First-principles data

PBEsol ΔSCF on HSE06 geometries gives an O atom (bonded to 3 Al at 1.80 to 1.86 Å; 4.1 Å from the defect's centre; 2.8 Å into the amorphous Al2O3 from the interface) at interstitial H (charge -1; 0.1 Å into the amorphous HfO2 from the interface) in a stack of a-HfO2-coated a-Al2O3 (remark: atoms' shifts narrowly missed their lab check; one small model of the interface; includes a wider rearrangement of the stack) an O 1s core-level shift (CLS) referenced to the same atom in the defect-free cell of -0.09 eV, an initial-state contribution to the O 1s core-level shift relative to the same atom without the defect of -0.15 eV and a screening part of the defect-induced O 1s core-level shift (same atom, with vs. without the defect) of 0.06 eV. PBEsol ΔSCF on HSE06 geometries predicts that an O atom (bonded to 4 Al at 1.82 to 1.94 Å; 5.8 Å into the amorphous Al2O3 from the interface) in a stack of Al2O3 on GaAs(001) (Ga-term.) (remark: atoms' shifts narrowly missed their lab check; one small model of the interface) has an O 1s XPS peak shift towards higher binding energy from the average position inside the amorphous Al2O3 of 0.61 eV, an initial-state contribution to the O 1s core-level shift relative to the mean line inside the amorphous Al2O3 of 0.59 eV and a total minus initial-state O 1s core-level shift (both relative to the mean line inside the amorphous Al2O3) of 0.02 eV. LAK ΔSCF on r2SCAN geometries gives the O atom (of those within 4 Å) whose 1s level changes most at interstitial H (charge -1) in amorphous In2O3 (remark: not checked against measurements; a learned potential made the glass; without the cell's charged background, about 0.2 eV higher per unit of positive charge; some sites include a lasting rearrangement of the glass; most sites probably have a lower form) a site-averaged O 1s CLS (16 sites, site BE minus mean O BE in the defect-free film) of -0.33 eV, a minimum ΔE_B(O 1s) over 16 sites, referenced to the mean for O in the defect-free film of -0.88 eV, a ΔBE(O 1s) relative to the O mean in the defect-free film (max of 16 sites) of 0.08 eV, an avg. ΔBE(O 1s) (6 sites bonded to 3 In, vs. mean O BE of the defect-free film) of -0.52 eV and an avg. ΔBE(O 1s) (10 sites bonded to 4 In, vs. mean O BE of the defect-free film) of -0.22 eV. HSE06 ΔSCF on r2SCAN geometries gives an O atom (neighbours Ga at 1.83 Å (which has 4 O), In at 2.12 Å (5 O), In at 2.15 Å (5 O); 4.0 Å from the defect) at an O vacancy holding one H (charge +1; as H on metal; the missing O was bonded to 3 In; nearest metals In at 2.0 Å, In at 2.1 Å, In at 2.3 Å, Zn at 3.1 Å and In at 3.1 Å) in non-crystalline InGaZnO4 (remark: not checked against measurements; a learned potential made the glass; without the cell's charged background, about 0.2 eV higher per unit of positive charge) a ΔBE(O 1s) relative to the O mean in the defect-free film of -0.14 eV.